Simulation summary

a-InGaZnO$_{4}$ (low density, 5.53 g/cc), Zn atom (bonded to 5 O; 2.57 Å from the defect) at interstitial H (charge -1; as a hydroxyl; nearest metals Zn at 2.4 Å, Zn at 2.6 Å, In at 2.8 Å, Zn at 3.2 Å and In at 3.3 Å) | r²SCAN (remark: such values missed their lab check; a learned potential made the glass; metals trap two of the electrons, and in HSE06 such forms are almost never as stable as charge +1) | ⁶⁷Zn quadrupole coupling C_Q (eQV_zz/h): 16.7 MHz | quadrupolar asymmetry parameter η$_{Q}$: 0.72